Calculations on an atomically thin sheet of VOCl (vanadium(III) oxychloride) (+2% biaxial strain in its plane) with WC yield an E_vac − EF of 5.43 eV.
With rev-vdW-DF2, we obtain for an atomically thin sheet of SnS2 (tin disulfide) (on the lattice of WS2) an E_vac − EF of 5.75 eV.